Calculated properties

Crystal	Symmetry	Method	Result
trigonal AlF$_{6}$LiMg	P321	r²SCAN+rVV10	formation energy -3.76 eV per atom
cubic F$_{6}$ZnZr	-	HSE06	calculated least direct gap 8.69 eV